Simulation summary

uranium diarsenide(100) surface in P4/nmm, film 3.9 angstroms in thickness by PBEsol → γ_surf 1.21 J m-2
SbAsSSe2 in Cm by r2SCAN+D4 → orientationally averaged effective hole mass (harmonic average) 0.547 m_e, median optical excitation energy 2.716 eV, ΔH_mix relative to Sb2SSe2 (R-3m) and As2SSe2 (R-3m) -2.334 meV per atom
Ta4WC2N3 in Cm, neutral tantalum vacancy (next to 3 C and 3 N), simulation box of 30 atoms by r2SCAN+D3(BJ)-ATM → electronic density of states near the Fermi level (within about 0.4 eV) 0.280 states/eV per atom
Mg7PTe8 in P1, intermediate pair configuration by HSE06 (remark: doubtful: a label or description may not fit the structure that was computed) → shortest P–P distance 5.505 Å
Pd2AgTe4 in I41/amd, chlorine dopant on a tellurium site, on 1 of 16 sublattice sites by r2SCAN → lattice constant a 8.107 Å, lattice parameter c 11.39 Å, ⟨d⟩ from the doped site to its 4 NNs 2.791 Å, change in average atomic volume -0.749 %
BiSO3F in P21/m, (010) surface, 14.2 Å film by HLE16 → CBM depth below vacuum 4.34 eV
As2SSe2 in R-3m by rev-vdW-DF2 → orientationally averaged effective hole mass (harmonic average) 0.199 m_e, Voigt–Reuss–Hill shear modulus 27.55 GPa, polycrystalline Young's modulus (Hill) 67.66 GPa, elastic constant C11 120.3 GPa, elastic constant C12 26.83 GPa
NaSr3PbB3N6 in R-3m by r2SCAN → Debye temperature from elastic wave velocities 401.9 K
Cu2SnCl6, neutral copper vacancy in a sheet, simulation box of 36 atoms by HSE06 (remark: doubtful) → CBM depth below vacuum 6.45 eV
ZrVTe4 in P2/m, 2D sheet, 2 ML by r2SCAN+D3(BJ) → computed VBM–CBM gap 0.00 eV
Pt2Ni5(100) surface in C2/m, film 7.9 angstroms in thickness by HSE06 → magnetic moment per atom 0.82 μB per atom
Rb2Te5 in C2/m, (001) surface, 5.1 Å film by HSE12 → computed minimum vertical band gap 1.548 eV
MgCdSe2 in P3m1, arsenic dopant on a selenium site (site 5 of 6), on 1 of 24 sublattice sites by r2SCAN (remark: doubtful: the moment doesn't fit the electron count, so bands are partly filled on this k-mesh) → computed largest gap near EF 1.318 eV, computed energy gap between occupied and unoccupied states 0.000 eV
ZrSi2C3 in Pmm2 by HSE06 → computed largest gap near EF 0.846 eV, computed energy gap between occupied and unoccupied states 0.846 eV
Cs2NaErCl6 in Fm-3m, La substituting for Er, 1 in 4 by PET-OMat-S (machine-learned potential) → ΔE_sub -0.06 eV
MnRh5Se8 in I-4m2, neutral rhodium vacancy (6-fold site), simulation box of 28 atoms by HSE06 (remark: doubtful) → net spin magnetic moment per cell 7 μ_B, maximum site-projected spin moment 4.191 μ_B
BaCaCdAsBi(010) surface in Cmc21, film 9.3 angstroms in thickness by r2SCAN → γ_surf 0.51 J m-2
γ′-trinickel aluminide(311) surface, film 4.2 angstroms in thickness by PBEsol → electronic density of states near the Fermi level (within about 0.2 eV) 1.171 states/eV per atom, spin polarization around the Fermi energy -33.71 %, maximum site-projected spin moment 0.371 μ_B
Ba6PdAu2Ag in R3, neutral silver-on-gold antisite defect (next to 6 Ba and 1 Pd), simulation box of 30 atoms by r2SCAN → electronic density of states near the Fermi level (within about 0.4 eV) 0.705 states/eV per atom
La3Ag2Al7 in R-3m, neutral aluminum vacancy (6-fold site), relative to the pure elements, supercell of 48 atoms by PET-OMAD-S (machine-learned potential) → E_f 1.18 eV
Ta8Pd(100) surface in I4/mmm, film 9.6 angstroms in thickness by PBEsol → workfunction 4.03 eV
Lu2Zr2O7(110) surface in C2/m, film 10.9 angstroms in thickness by SevenNet-l3i5+D3(BJ) (machine-learned potential) → γ_surf 1.27 J m-2
Y4As3Te in P63/mmc, neutral arsenic vacancy (site 1 of 2), relative to the pure elements, supercell of 48 atoms by PBEsol → E_f 3.59 eV
ScZrS3 in P-6c2 by PBEsol → Debye temperature from elastic wave velocities 383.9 K